Simulation summary

methyl-functionalized amorphous SiO2 (model of SiOCH) with 2.8 Si-CH3/nm² and 1.4 OH/nm², reaction RuCpEt(CO)2 → Ru(C5H5)Et(CO)* + CO (RuCpEt(CO)2 = dicarbonyl(cyclopentadienyl)(ethyl)ruthenium) at a full inhibitor layer of bis(dimethylamino)dimethylsilane (bound by SiMe2(NMe2)2 + H* → SiC4H12N* + C2H7N; 0.7 per nm²), supercell area 1.45 nm², p_gas = 10 Pa | transition-state theory on r2SCAN+rVV10 (remark: not checked against measurements; from a constrained structure, not a true saddle; one patch of a glass that a learned potential made; the slab may have a lower form; with estimated vibrations) | log10 of the pre-exponential factor for the reaction from the adsorbed state in s⁻¹ at 250 °C: 12.4 | log10 k_fwd (k_fwd in s⁻¹, adsorbed reactant) at 250 °C: -15.5
pristine Ru(0001), reaction HfCp(NMe2)3 → Hf(C5H5)(NMe2)2* + NMe2* (HfCp(NMe2)3 = (cyclopentadienyl)tris(dimethylamido)hafnium) at a full inhibitor layer of butylphosphonic acid (bound by BuPO3H2 → PC4H10O3* + ½ H2; 5.7 per nm²), less one molecule per cell,, supercell area 1.57 nm², p_gas = 10 Pa | transition-state theory on r2SCAN+rVV10 (remark: not checked against measurements; a surface atom is drawn up, over an unknown barrier; from a constrained structure, not a true saddle; its electronic state is in doubt; the reference layer relaxed to a lower form; with estimated vibrations) | log10 of the pre-exponential factor for the reaction from the adsorbed state in s⁻¹ at 250 °C: 8.4 | log10 k_fwd (k_fwd in s⁻¹, adsorbed reactant) at 250 °C: -63.5
a-Al2O3 slab with 7.2 surface OH per nm², reaction O-H* + Mo(NtBu)2(NMe2)2 → O-Mo(NtBu)2(NMe2)* + HNMe2 (Mo(NtBu)2(NMe2)2 = bis(tert-butylimido)bis(dimethylamido)molybdenum) at a full inhibitor layer of ethanol (bound by EtOH + OH* → C2H5O* + H2O; 5.4 per nm²), supercell area 1.11 nm², p_gas = 10 Pa | transition-state theory on r2SCAN+rVV10 (remark: not checked against measurements; a surface atom is drawn up, over an unknown barrier; an unconfirmed saddle; crowded by its periodic images; one patch of a glass that a learned potential made; the slab has a lower form; with estimated vibrations) | log10 of the pre-exponential factor for the reaction from the adsorbed state in s⁻¹ at 250 °C: 10.2 | log10 k_fwd (k_fwd in s⁻¹, adsorbed reactant) at 250 °C: -15.6
amorphous Si3N4 with 4.3 NH2 and 4.3 NH per nm², reaction [C2H3O2]* + Ru(EtCp)(NC4H4) → EtCp* + [C2H3O2]Ru(NC4H4) (Ru(EtCp)(NC4H4) = (ethylcyclopentadienyl)(pyrrolyl)ruthenium) at a full inhibitor layer of acetic acid (bound by AcOH + NH2* → C2H3O2* + NH3; 4.3 per nm²), 1.16 nm² cell, gas at 10 Pa | transition-state theory on r2SCAN+rVV10 (remark: not checked against measurements; from a constrained structure, not a true saddle; its edge-sharing tetrahedra may be unusually reactive; one patch of a glass that a learned potential made; the slab has a lower form; with estimated vibrations) | log10 of the pre-exponential factor for the reaction from the adsorbed state in s⁻¹ at 250 °C: 12.2 | log10 k_fwd (k_fwd in s⁻¹, adsorbed reactant) at 250 °C: -41.0
pristine Cu(111), reaction [C6H4N3]* + HfCp(NMe2)3 → NMe2* + [C6H4N3]Hf(C5H5)(NMe2)2* (HfCp(NMe2)3 = (cyclopentadienyl)tris(dimethylamido)hafnium) at a full inhibitor layer of benzotriazole (bound by benzotriazole → C6H4N3* + ½ H2; 4.7 per nm²), supercell area 1.48 nm², p_gas = 10 Pa | transition-state theory on r2SCAN+rVV10 (remark: not checked against measurements; a structure isn't fully relaxed; a surface atom is drawn up, over an unknown barrier; from a constrained structure, not a true saddle; with estimated vibrations) | log10 of the pre-exponential factor for the reaction from the adsorbed state in s⁻¹ at 250 °C: 9.8 | log10 k_fwd (k_fwd in s⁻¹, adsorbed reactant) at 250 °C: -55.1
a-HfO2 slab with 6.7 surface OH per nm², reaction O-[C3H9Si]* + MoO2Cl2 → O-MoOCl2(O[C3H9Si])* at a full inhibitor layer of (dimethylamino)trimethylsilane (bound by SiMe3(NMe2) + H* → SiC3H9* + C2H7N; 2.5 per nm²), less one molecule per cell,, supercell area 1.19 nm², p_gas = 10 Pa | transition-state theory on r2SCAN+rVV10 (remark: not checked against measurements; one patch of a glass that a learned potential made; with estimated vibrations) | log10 of the pre-exponential factor for the reaction from the adsorbed state in s⁻¹ at 400 °C: 13.2 | log10 k_fwd (k_fwd in s⁻¹, adsorbed reactant) at 400 °C: -3.2
bare W(110), reaction SiMe3(NEt2) → SiMe3* + NEt2* (SiMe3(NEt2) = (diethylamino)trimethylsilane), 1.13 nm² cell, gas at 10 Pa | transition-state theory on r2SCAN+rVV10 (remark: this method missed its lab check on sticking probabilities; with estimated vibrations) | log10 of the pre-exponential factor for the reaction from the adsorbed state in s⁻¹ at 250 °C: 10.6 | log10 k_fwd (k_fwd in s⁻¹, adsorbed reactant) at 250 °C: 5.2